monoclinic HfO2 (P21/c), Ca on Hf's site next to interstitial H, charge -1 by DFT (r2SCAN) (remark: such values missed their lab check) → initial-state O 1s core-level binding energy shift relative to the pristine crystal for an atom 1.4 Å from the defect center 0.67 eV, initial-state O 1s core-level binding energy shift relative to the pristine crystal for an atom 1.7 Å from the defect center -0.54 eV, initial-state O 1s core-level binding energy shift relative to the pristine crystal for an atom 2.4 Å from the defect center -0.64 eV, initial-state O 1s core-level binding energy shift relative to the pristine crystal for an atom 2.6 Å from the defect center -0.50 eV, initial-state O 1s core-level binding energy shift relative to the pristine crystal for an atom 2.7 Å from the defect center -0.62 eV, initial-state O 1s core-level binding energy shift relative to the pristine crystal for an atom 3.1 Å from the defect center -0.67 eV
α-Al2O3, complex of Al-site Hf and an O self-interstitial, charge state +1 by DFT (r2SCAN) (remark: such values missed their lab check) → initial-state O 1s core-level binding energy shift relative to the pristine crystal for an atom 3.8 Å from the defect center 0.63 eV
monoclinic ZrO2 (P21/c), C on O's site next to Ca on Zr's site, charge -2, on the O site with 3 Zr at 2.05 to 2.16 Å by DFT (r2SCAN) (remark: such values missed their lab check) → initial-state O 1s core-level binding-energy shift relative to the perfect crystal (single atom 3.3 Å from the defect center, lower value of the 2 inequivalent sites at that distance) -0.43 eV, initial-state ΔE_B(O 1s) w.r.t. perfect crystal (one atom at r = 3.3 Å from defect center, higher-valued of 2 site types at this r) -0.33 eV, initial-state O 1s core-level binding energy shift relative to the pristine crystal for an atom 3.5 Å from the defect center -0.30 eV, mean initial-state O 1s binding energy shift of 2 atoms at 3.9 Å from the defect centre, relative to the pristine crystal -0.66 eV, initial-state O 1s core-level binding energy shift relative to the pristine crystal for an atom 4.3 Å from the defect center -0.61 eV